First-principles data

At the HSE06 level, interstitial Cu in Bi3SbTe6 in R-3m (an ordered alloy) shows a dNN(Cu–Te) at q = +1 of 2.60 Å.